Simulation summary

hybrid DFT (HSE06) predicts that Rh2NiAl3 [P4/mmm] has an average DOS within approximately ±0.4 eV of the Fermi level of 0.268 states/eV per atom.